DFT results

Within HSE06 on r2SCAN geometries, an O atom (bonded to 1 In and 2 Ga; 3.02 Å from the defect) at interstitial H (charge -1; as H on metal; nearest metals Ga at 1.6 Å, Zn at 2.5 Å, Zn at 2.8 Å, Ga at 3.1 Å and Ga at 3.2 Å) in amorphous InGaZnO4 (cooled at 270 K/ps) (remark: such values missed their lab check; a learned potential made the glass; usually not the lowest form at this charge) is found to have a quadrupole coupling C_Q of ¹⁷O of 5.05 MHz.

An O atom (bonded to 4 In; 3.94 Å from the defect) at an O vacancy (charge +2; the missing O was bonded to 3 In and 1 Zn; nearest metals In at 2.4 Å, Zn at 2.5 Å, In at 2.6 Å, In at 2.6 Å and In at 3.4 Å) in amorphous In-Ga-Zn oxide (In:Ga:Zn = 2:1:1) was studied in LAK on r2SCAN geometries (remark: such values missed their lab check; a learned potential made the glass), where its quadrupole coupling C_Q of ¹⁷O equals 2.05 MHz.

An O atom (bonded to 2 In and 2 Zn at 2.00 to 2.36 Å) in amorphous indium zinc oxide with an atomic In:Zn ratio of 1:1 (defect-free quenched configuration #1) was studied in HSE06 on r2SCAN geometries (remark: such values missed their lab check; a learned potential made the glass), where its quadrupole coupling C_Q of ¹⁷O equals -3.22 MHz.

Within HSE06 on r2SCAN geometries, an O atom (bonded to 3 Zn; 3.05 Å from the defect) at an O vacancy (charge +2; the missing O was bonded to 4 Zn; nearest metals Zn at 2.2 Å, Zn at 2.3 Å, Zn at 2.5 Å, Zn at 2.6 Å and Zn at 2.7 Å) in amorphous In-Ga-Zn oxide (In:Ga:Zn = 1:3:6) (remark: such values missed their lab check; a learned potential made the glass; the sign means little, as η is near 1) is found to have a quadrupole coupling C_Q of ¹⁷O of 5.00 MHz.

An O atom (bonded to 2 In and 2 Zn; 2.45 Å from the defect) at an O vacancy holding one H (charge -1; as H on metal; the missing O was bonded to 2 In and 2 Zn; nearest metals Zn at 2.0 Å, Zn at 2.1 Å, In at 2.1 Å, In at 2.3 Å and In at 3.7 Å) in amorphous In-Ga-Zn oxide (In:Ga:Zn = 5:1:6) was studied in LAK on r2SCAN geometries (remark: such values missed their lab check; a learned potential made the glass; metals trap two of the electrons, and in HSE06 such forms are almost never as stable as charge +1; includes a lasting rearrangement of the glass), where its quadrupole coupling C_Q of ¹⁷O equals -3.14 MHz.

Within LAK on r2SCAN geometries, an O atom (bonded to 4 Zn; 3.44 Å from the defect) at interstitial H (charge +1; as a hydroxyl; nearest metals Zn at 2.2 Å, Zn at 2.3 Å, In at 2.7 Å, In at 2.8 Å and Zn at 2.9 Å) in amorphous indium zinc oxide with an atomic In:Zn ratio of 1:3 (remark: such values missed their lab check; a learned potential made the glass) is found to have a quadrupole coupling C_Q of ¹⁷O of 1.96 MHz.

Within LAK on r2SCAN geometries, an O atom (bonded to 2 In, 1 Ga and 1 Zn; 2.77 Å from the defect) at interstitial H (charge -1; as a hydroxyl; nearest metals In at 2.5 Å, In at 2.6 Å, Zn at 2.6 Å, Zn at 2.8 Å and In at 2.9 Å) in amorphous phase of In-Ga-Zn-O with 1:1:2 cation stoichiometry (remark: such values missed their lab check; a learned potential made the glass; metals trap two of the electrons, and in HSE06 such forms are almost never as stable as charge +1; the sign means little, as η is near 1) is found to have a quadrupole coupling C_Q of ¹⁷O of 2.58 MHz.

Within LAK on r2SCAN geometries, an O atom (bonded to 2 Ga and 1 Zn at 1.82 to 2.02 Å) in amorphous phase of In-Ga-Zn-O with 1:3:2 cation stoichiometry (defect-free quenched configuration #5) (remark: such values missed their lab check; a learned potential made the glass) is found to have a quadrupole coupling C_Q of ¹⁷O of 3.82 MHz.

Within HSE06 on r2SCAN geometries, an O atom (bonded to 1 Ga and 2 Zn; 2.79 Å from the defect) at an O vacancy holding two H (charge +2; as one H on metal and a hydroxyl; the missing O was bonded to 1 In and 3 Zn; nearest metals Zn at 1.7 Å, Zn at 2.2 Å, Zn at 2.2 Å, In at 2.5 Å and Zn at 3.0 Å) in amorphous phase of In-Ga-Zn-O with 2:1:3 cation stoichiometry (remark: such values missed their lab check; a learned potential made the glass) is found to have a quadrupole coupling C_Q of ¹⁷O of -3.84 MHz.

An O atom (bonded to 3 Ga; to 4 Ga without the defect; 3.75 Å from the defect) at an O vacancy holding two H (charge 0; as two H on metals; the missing O was bonded to 3 Ga; nearest metals Ga at 1.6 Å, Ga at 2.2 Å, Ga at 3.1 Å, Zn at 3.2 Å and Ga at 3.3 Å) in amorphous gallium zinc oxide with an atomic Ga:Zn ratio of 2:1 was studied in r²SCAN (remark: such values missed their lab check; a learned potential made the glass), where its quadrupole coupling C_Q of ¹⁷O equals 4.63 MHz and its field-gradient asymmetry η equals 0.53.

An O atom (bonded to 1 In, 1 Ga and 1 Zn at 1.83 to 2.30 Å) in amorphous phase of In-Ga-Zn-O with 3:1:2 cation stoichiometry (defect-free quenched configuration #6) was studied in r2SCAN with semicore states (remark: such values missed their lab check; a learned potential made the glass), where its quadrupole coupling C_Q of ¹⁷O equals 2.73 MHz.